With GGA-PBEsol, we obtain for monoclinic GST-225 [Cm] (remark: doubtful: the k-mesh, or the interpolation on it, may be too coarse) a volume per atom of 30 A^3/atom.